According to optB86b-vdW, two WSSe layers sliding from AbA BcB to AbA CaC stacking, the top one Se-W-S and the bottom one S-W-Se from below (at +2% biaxial strain, sites lettered from the bottom, anions in capitals) (remark: not checked against measurements; sensitive to the choice of valence shells) has a shear-type domain boundary energy (Frenkel-Kontorova) of 0.885 eV/nm, an energy per unit length of a tensile strain soliton (FK model) of 1.398 eV/nm and a tensile soliton width (Frenkel-Kontorova model) of 6.42 nm.